Calculations on the (010) surface of Ti3CN2 (Cmmm) (6.4 Å film) with PET-MAD-S 1.6 (machine-learned potential) yield a surface energy of 1.68 J/m2.

Calculations on the (11-20) surface of wurtzite CdS (P63mc) (8.3 Å film) with LAK (remark: doubtful: it includes the strain energy of another functional's geometry) yield a surface energy of 0.49 J/m2.

With GGA-PBE, we obtain for the (100) surface of HfTiO4 (Pmma) (3.9 Å film) a surface energy of 0.66 J/m2.

Calculations on the (010) facet of ZrTiNbN₃ (Imm2) (slab thickness = 6.6 Å) with GGA-PBEsol yield a surface energy of 1.51 J/m2.

With GGA-PBE, we obtain for the (010) facet of CoPtAl₂ (Pmc2₁) (slab thickness = 15.5 Å) (remark: doubtful: it includes the strain energy of another functional's geometry) a surface energy of 1.93 J/m2.

With Buckingham (force field), we obtain for the (100) facet of titanium dioxide-II (Pbcn) (slab thickness = 4.5 Å) a surface energy of 2.42 J/m2. Measurements on TiO2 (rutile, P42/mnm) find a mean surface energy of 2.2 J/m² (surface enthalpy).

With vdW-DF, we obtain for the (010) facet of Na₆ZnGe₂ (C2/m) (slab thickness = 7.8 Å) (remark: doubtful: it includes the strain energy of another functional's geometry) a surface energy of 0.52 J/m2.

With TPSS, we obtain for the (001) facet of SnS₂ (tin disulfide) (Fd-3m) (slab thickness = 13.2 Å) (remark: doubtful: it includes the strain energy of another functional's geometry) a surface energy of 0.31 J/m2.

Calculations on the (110) surface of ZnTe (F-43m) (8.7 Å film) with CHGNet 0.3.0 (machine-learned potential) yield a surface energy of 0.09 J/m2. When the (110) surface of ZnTe (F-43m) is measured, the surface energy is 0.56 J/m² ((110) face, fracture energy, fracture experiments).

With PW91, we obtain for the (10-10) facet of PdSe (palladium(II) selenide) (P6₃/mmc) (slab thickness = 13.3 Å) (remark: doubtful: it includes the strain energy of another functional's geometry) a surface energy of 0.47 J/m2.

Calculations on the (111) surface of antifluorite Mg2Sn (Fm-3m) (3.9 Å film) with GGA-PBE (remark: doubtful: it includes the strain energy of another functional's geometry) yield a surface energy of 0.50 J/m2.

With SevenNet-0 (machine-learned potential), we obtain for the (010) surface of HfSiO4 (Cmmm) (6.5 Å film) a surface energy of 0.93 J/m2.

With r²SCAN, we obtain for the (111) surface of vacancy-ordered double perovskite Rb2TeCl6 (Fm-3m) (12.2 Å film) (remark: doubtful: it includes the strain energy of another functional's geometry) a surface energy of 0.08 J/m2.

With CHGNet 0.3.0 (machine-learned potential), we obtain for the (001) facet of body-centered tetragonal indium (slab thickness = 18.3 Å) a surface energy of 0.11 J/m2. Measurements on In (I4/mmm) find a mean surface energy of 0.6 J/m².

With r²SCAN+D4, we obtain for the (11-20) facet of InAlSb₂ (P3m1) (slab thickness = 6.7 Å) (remark: doubtful: it includes the strain energy of another functional's geometry) a surface energy of 0.57 J/m2.

Calculations on the (100) facet of GeSc₂Te₄ (I-4m2) (slab thickness = 11.7 Å) with PET-MAD-S 1.6 (machine-learned potential) yield a surface energy of 0.19 J/m2.

With r²SCAN+SOC, we obtain for the (110) facet of OsRhAl₂ (Fm-3m) (slab thickness = 8.4 Å) (remark: doubtful: it includes the strain energy of another functional's geometry) a surface energy of 2.51 J/m2.

Calculations on the (001) facet of MnFe₂Co₂ (Immm) (slab thickness = 6.1 Å) with r²SCAN+rVV10 (remark: doubtful: it includes the strain energy of another functional's geometry) yield a surface energy of 2.97 J/m2.

With SevenNet-l3i5 (machine-learned potential), we obtain for the (010) facet of TaNb₃O₈ (Cmmm) (slab thickness = 10.5 Å) a surface energy of 0.91 J/m2.

With GGA-PBE, we obtain for the (010) facet of Pt₂GeSi (Pmc2₁) (slab thickness = 18.0 Å) (remark: doubtful: it includes the strain energy of another functional's geometry) a surface energy of 1.64 J/m2.

Calculations on the (100) facet of Ni₂Cu₃ (C2/m) (slab thickness = 10.8 Å) with EAM (force field) yield a surface energy of 2.80 J/m2.

Calculations on the (010) surface of Cs2ZrPAs (Immm) (10.7 Å film) with PET-OMat-S (machine-learned potential) yield a surface energy of 0.25 J/m2.

With r²SCAN, we obtain for the (11-20) facet of In₂NP (P3m1) (slab thickness = 5.8 Å) a surface energy of 0.67 J/m2.

With r²SCAN, we obtain for the (11-20) surface of MgHgSeTe (R3m) (4.4 Å film) a surface energy of 0.24 J/m2.